First-principles data

| Compound | Symmetry | Theory | Calculated excess of the least direct gap over the band gap by DD-RSH-CAM [eV] |
|---|---|---|---|
| CsAgHfSe2S | Pnma, orthorhombic | DD-RSH-CAM with spin-orbit coupling | 0.01 |
| NaLiAl2O4 | P2/m, monoclinic | DD-RSH-CAM | 0.00 |
| Li3Ca2PN4 | P21, monoclinic | DD-RSH-CAM | 0.04 |
| RbCdAs | P4/nmm, tetragonal | DD-RSH-CAM with spin-orbit coupling | 0.06 |